Simulation summary

Compound	Space group	System	Theory	Remark	Result	observed
Ni₂PdTiGe₂	#99	-	DFT-r2SCAN	-	calculated density 8.338 g/cm3; mean nearest-neighbor separation 2.436 Å; unit cell dimension a 3.658 Å; unit-cell parameter c 6.206 Å; average distance from the Ti site to its 9 nearest neighbors 2.691 Å	-
B₃AlN₃As	#8	-	DFT-r2SCAN	-	calculated density 4.154 g/cm3; mean nearest-neighbor separation 1.648 Å; unit cell dimension a 9.781 Å; b-axis lattice constant 2.912 Å; unit-cell parameter c 5.035 Å; angle between the a and c axes of the conventional cell 100.5 °	-
Ca₂SrBa₃F₆	#12	-	DFT-r2SCAN	-	calculated density 3.558 g/cm3; mean nearest-neighbor separation 2.403 Å; unit cell dimension a 7.631 Å; b-axis lattice constant 13.25 Å; unit-cell parameter c 6.885 Å; angle between the a and c axes of the conventional cell 111.6 °	-
K2NaH2F	Cmcm	-	DFT-r2SCAN	-	calculated density 1.842 g/cm3; mean nearest-neighbor separation 2.506 Å; unit cell dimension a 5.304 Å; b-axis lattice constant 15.62 Å; unit-cell parameter c 5.319 Å; mean nearest-neighbour (NN) distance of potassium for a coordination number of 6 2.682 Å	-
Cd₃BeTe₂Se₂	#35	-	DFT-HSE06	-	calculated density 5.536 g/cm3; mean nearest-neighbor separation 2.486 Å; unit cell dimension a 8.578 Å; b-axis lattice constant 8.723 Å; unit-cell parameter c 6.089 Å; average nearest-neighbor distance for selenium atoms 2.283 Å	-
Cu₆AgSi	#187	-	DFT-r2SCAN	-	calculated density 8.743 g/cm3; mean nearest-neighbor separation 2.544 Å; unit cell dimension a 5.180 Å; unit-cell parameter c 4.227 Å; average distance from the Ag site to its 12 nearest neighbors 2.605 Å	-
Al₃PSb₂	#156	-	DFT-r2SCAN	-	calculated density 3.740 g/cm3; mean nearest-neighbor separation 2.519 Å; unit cell dimension a 4.201 Å; unit-cell parameter c 10.33 Å; average distance from the Al site to its 4 nearest neighbors 2.579 Å	-
RbAg2CuS2	I4/mmm	-	DFT-HSE06	-	calculated density 4.780 g/cm3; mean nearest-neighbor separation 2.500 Å; unit cell dimension a 4.729 Å; unit-cell parameter c 13.32 Å; average distance from the Ag site to its 4 nearest neighbors 2.661 Å	-
WN	#186	-	DFT-PBEsol	-	calculated density 16.50 g/cm3; mean nearest-neighbor separation 2.152 Å; unit cell dimension a 5.663 Å; unit-cell parameter c 5.736 Å; average distance from the W site to its 6 nearest neighbors 2.177 Å	WN (hexagonal, P-6m2): density 15940 kg/m³, or 15.94 g/cm³
HfLa₂SrO₆	#146	-	DFT-r2SCAN	-	calculated density 6.688 g/cm3; mean nearest-neighbor separation 2.192 Å; unit cell dimension a 6.019 Å; unit-cell parameter c 15.19 Å; average distance from the La site to its 6 nearest neighbors 2.465 Å	-
ordered TlI₀.₇₅Cl₀.₂₅	#8	-	r2SCAN+rVV10	-	calculated density 7.019 g/cm3; mean nearest-neighbor separation 3.198 Å; unit cell dimension a 8.907 Å; b-axis lattice constant 10.40 Å; unit-cell parameter c 6.713 Å; angle between the a and c axes of the conventional cell 110.1 °	-
InHg₂CuS₄	#8	-	DFT-PBEsol	-	calculated density 6.411 g/cm3; mean nearest-neighbor separation 2.387 Å; unit cell dimension a 14.94 Å; b-axis lattice constant 4.004 Å; unit-cell parameter c 6.905 Å; angle between the a and c axes of the conventional cell 117.4 °	-
SnZnTi₆	#200	-	DFT-r2SCAN	-	calculated density 5.770 g/cm3; mean nearest-neighbor separation 2.598 Å; unit cell dimension a 5.138 Å; average distance from the Sn site to its 12 nearest neighbors 2.886 Å	-
ZnAu₂Ag₃	#123	-	DFT-r2SCAN	-	calculated density 12.74 g/cm3; mean nearest-neighbor separation 2.803 Å; unit cell dimension a 3.418 Å; unit-cell parameter c 8.732 Å; average distance from the Ag site to its 14 nearest neighbors 3.005 Å	-
In₂S₂Te	#160	-	r2SCAN+rVV10	-	calculated density 5.556 g/cm3; mean nearest-neighbor separation 2.713 Å; unit cell dimension a 3.910 Å; average distance from the In site to its 6 nearest neighbors 2.765 Å	-
V₃Ti₂CN₄	#187	-	DFT-PBEsol	-	calculated density 5.864 g/cm3; mean nearest-neighbor separation 2.066 Å; unit cell dimension a 2.793 Å; unit-cell parameter c 13.27 Å; average distance from the V site to its 6 nearest neighbors 2.060 Å	-
Cd2Mn3SSe4	R3m	-	DFT-r2SCAN	not the ground state	calculated density 4.665 g/cm3; mean nearest-neighbor separation 2.533 Å; unit cell dimension a 4.211 Å; unit-cell parameter c 51.30 Å; average distance from the Mn site to its 4 nearest neighbors 2.550 Å	-
BiTlLi₂O₄	#121	-	DFT-r2SCAN	-	calculated density 7.763 g/cm3; mean nearest-neighbor separation 2.060 Å; unit cell dimension a 5.340 Å; average distance from the Bi site to its 4 nearest neighbors 2.263 Å	-
RuCrVTa	#99	-	DFT-r2SCAN	-	calculated density 11.44 g/cm3; mean nearest-neighbor separation 2.590 Å; unit cell dimension a 3.028 Å; unit-cell parameter c 6.093 Å; average distance from the Cr site to its 14 nearest neighbors 2.782 Å	-
AuNi₂Si	#123	-	DFT-r2SCAN	-	calculated density 11.44 g/cm3; mean nearest-neighbor separation 2.574 Å; unit cell dimension a 3.761 Å; unit-cell parameter c 3.516 Å; average distance from the Si site to its 12 nearest neighbors 2.602 Å	-
ordered Zn₀.₅Hg₀.₅S₀.₂₅Se₀.₂₅Te₀.₅	#42	-	DFT-r2SCAN	-	calculated density 6.683 g/cm3; mean nearest-neighbor separation 2.518 Å; unit cell dimension a 8.490 Å; b-axis lattice constant 8.628 Å; unit-cell parameter c 12.19 Å; mean nearest-neighbour (NN) distance of mercury for a coordination number of 4 2.722 Å	-
ThTlInF6	P-6	-	DFT-r2SCAN	-	calculated density 7.068 g/cm3; mean nearest-neighbor separation 2.441 Å; unit cell dimension a 6.854 Å; unit-cell parameter c 3.842 Å; mean nearest-neighbour (NN) distance of thallium for a coordination number of 9 2.900 Å; mean nearest-neighbour (NN) distance of indium for a coordination number of 9 2.918 Å	-
Ni₂Mn	#227	-	DFT-r2SCAN	not the ground state	calculated density 7.923 g/cm3; mean nearest-neighbor separation 2.472 Å; unit cell dimension a 6.611 Å; average distance from the Mn site to its 16 nearest neighbors 2.771 Å	-
CuMoNbTi	#216	-0.5% (001) biaxial strain	DFT-r2SCAN	-	calculated density 8.056 g/cm3; mean nearest-neighbor separation 2.719 Å; shortest Nb–X distance (X in the first shell) 2.719 Å; longest Nb–neighbour distance in the first coordination sphere 2.719 Å; out-of-plane strain ε⊥ for the (001) orientation 0.704 %	-
Pb2TeBr2	R-3m	-	r2SCAN+rVV10	-	calculated density 6.696 g/cm3; mean nearest-neighbor separation 3.089 Å; unit cell dimension a 4.502 Å; unit-cell parameter c 29.74 Å; average distance from the Br site to its 3 nearest neighbors 3.050 Å	-
KLiSTe₄	#82	-	DFT-r2SCAN	-	calculated density 3.802 g/cm3; mean nearest-neighbor separation 2.685 Å; unit cell dimension a 8.167 Å; unit-cell parameter c 7.707 Å; first-shell ⟨d⟩ at the Te site 2.532 Å	-
Al₃Pt	#59	-	DFT-r2SCAN	-	calculated density 7.398 g/cm3; mean nearest-neighbor separation 2.599 Å; unit cell dimension a 2.868 Å; b-axis lattice constant 3.901 Å; unit-cell parameter c 11.08 Å; average distance from the Pt site to its 12 nearest neighbors 2.790 Å	-
Sn₂Ni₂PbO₇	#139	-	DFT-HSE06	not the ground state	calculated density 7.795 g/cm3; mean nearest-neighbor separation 2.111 Å; unit cell dimension a 4.117 Å; unit-cell parameter c 16.94 Å; average distance from the Pb site to its 12 nearest neighbors 2.914 Å	-
V₂Se₃	#167	-	DFT-r2SCAN	not the ground state; doubtful	calculated density 6.088 g/cm3; mean nearest-neighbor separation 2.473 Å; unit cell dimension a 6.182 Å; unit-cell parameter c 16.75 Å; average distance from the V site to its 6 nearest neighbors 2.504 Å	-
BiSbS₃	#11	-	DFT-HSE06	-	calculated density 5.317 g/cm3; mean nearest-neighbor separation 2.559 Å; unit cell dimension a 6.139 Å; b-axis lattice constant 3.927 Å; unit-cell parameter c 11.21 Å; angle between the a and c axes of the conventional cell 99.36 °	-
HgIrCu₂	#123	-	DFT-r2SCAN	-	calculated density 15.14 g/cm3; mean nearest-neighbor separation 2.691 Å; unit cell dimension a 3.948 Å; unit-cell parameter c 3.659 Å; average distance from the Hg site to its 12 nearest neighbors 2.725 Å	-
BaZn2GaGe	I-4m2	-	DFT-PBEsol	-	calculated density 6.438 g/cm3; mean nearest-neighbor separation 2.757 Å; unit cell dimension a 4.406 Å; unit-cell parameter c 10.91 Å; average distance from the Zn site to its 5 nearest neighbors 2.620 Å	-